Computed values

[HSE06 on r2SCAN geometries] low-density a-InGaZnO4 (ρ = 5.24 g/cm³), O atom (bonded to 1 In and 2 Ga; 3.28 Å from the defect) at an O vacancy holding one H (charge +1; as H on metal; the missing O was bonded to 1 In, 1 Ga and 1 Zn; nearest metals In at 2.1 Å, Zn at 2.4 Å, Ga at 3.3 Å, In at 3.5 Å and Zn at 3.7 Å) (remark: such values missed their lab check; a learned potential made the glass; includes a lasting rearrangement of the glass): C_Q (e²qQ/h) of ¹⁷O = 6.30 MHz
[LAK on r2SCAN geometries] a-In–Ga–Zn–O with cation ratio In:Ga:Zn = 4:2:3, O atom (bonded to 2 In and 1 Zn at 1.95 to 2.06 Å), defect-free, melt-quenched sample 3 (remark: such values missed their lab check; a learned potential made the glass): C_Q (e²qQ/h) of ¹⁷O = 4.80 MHz